compound; symmetry; system; functional; remark; result
beta-Ga₂O₃; C2/m; P at the O position, charge +2, spin 1/2, on the O site with 3 Ga at a mean 1.91 Å, about C1 symmetry, nucleus: O with 3 Ga at 1.85 to 1.95 Å, 2.76 Å from the atom with the most spin; PBEsol on HSE06 geometries; this charge is never the stable one; "¹⁷O isotropic hyperfine coupling constant -16.3 MHz; b(¹⁷O) in A∥ = a + 2b -7.46 MHz; CQ(¹⁷O) 4.56 MHz; Voronoi spin population of the atom 0.051 electrons"
monoclinic HfO2; P21/c; Fe on Hf's site, charge -2, spin 2, about C1 symmetry, nucleus: O with 2 Hf at 1.99 to 2.01 Å and 1 Fe at 2.15 Å, 2.15 Å from the atom with the most spin; PBEsol on HSE06 geometries; -; "¹⁷O isotropic hyperfine coupling constant -9.61 MHz; b(¹⁷O) in A∥ = a + 2b -2.50 MHz; CQ(¹⁷O) -0.48 MHz; Voronoi spin population of the atom 0.074 electrons"
alpha-quartz SiO₂; -; complex of Ga at the Si position and H at an interstitial site, charge -1, spin 1/2, about C1 symmetry, nucleus: O with 2 Si at 1.61 to 1.62 Å, 3.27 Å from the atom with the most spin; PBEsol on HSE06 geometries; this charge is never the stable one; "¹⁷O isotropic hyperfine coupling constant -16.7 MHz; b(¹⁷O) in A∥ = a + 2b -1.42 MHz; CQ(¹⁷O) -5.09 MHz; Voronoi spin population of the atom 0.024 electrons"
wurtzite ZnO; P6₃mc; complex of Mg at the Zn position and a Zn monovacancy, charge -1, spin 1/2, about Cs symmetry, nucleus: O with 3 Zn at 2.00 to 2.01 Å, with the most spin; HSE06; -; "¹⁷O isotropic hyperfine coupling constant -55.7 MHz; b(¹⁷O) in A∥ = a + 2b -125 MHz; CQ(¹⁷O) -13.1 MHz; asymmetry parameter η 0.01; Voronoi spin population of the atom 0.853 electrons; s-orbital spin population in the atom's PAW sphere 0.013 electrons"
ZnGaInO₄; P2/m; Au at the Ga position, Ga and Zn ordered in rows, charge +1, spin 1/2, about Cs symmetry, nucleus: O with 1 Au at 1.98 Å and 3 In at 2.22 to 2.39 Å, 3.1 Å from the atom with the most spin; PBEsol on HSE06 geometries; -; "¹⁷O isotropic hyperfine coupling constant -1.61 MHz; b(¹⁷O) in A∥ = a + 2b -4.07 MHz; CQ(¹⁷O) -7.48 MHz; Voronoi spin population of the atom 0.020 electrons"
alpha-Al₂O₃; -; Al monovacancy, charge 0, spin 3/2, about C3 symmetry, nucleus: O with 4 Al at 1.86 to 2.08 Å, 2.29 Å from the atom with the most spin, mean of 3 alike; DD-PBE0 on HSE06 geometries; the ground state is unsure; "¹⁷O isotropic hyperfine coupling constant -12.1 MHz; b(¹⁷O) in A∥ = a + 2b -7.64 MHz; CQ(¹⁷O) 3.33 MHz; Voronoi spin population of the atom 0.129 electrons"
m-ZrO₂; -; O self-interstitial, charge -1, spin 1/2, about C1 symmetry, nucleus: O with 3 Zr at 2.05 to 2.16 Å, 2.52 Å from the atom with the most spin; PBEsol on HSE06 geometries; this charge is never the stable one; "¹⁷O isotropic hyperfine coupling constant -6.69 MHz; b(¹⁷O) in A∥ = a + 2b -7.33 MHz; Voronoi spin population of the atom 0.045 electrons"
bixbyite In2O3; Ia-3; vacancy of In, charge +1, spin 1, on the In site with 6 O at a mean 2.19 Å, about C1 symmetry, nucleus: O with 1 O at 1.31 Å and 1 In at 2.47 Å, 3.66 Å from the atom with the most spin, mean of 2 alike; DD-PBE0 on HSE06 geometries; "a lower, rearranged state exists; the state is in doubt"; "¹⁷O isotropic hyperfine coupling constant -23.0 MHz; b(¹⁷O) in A∥ = a + 2b -41.9 MHz; Voronoi spin population of the atom 0.478 electrons"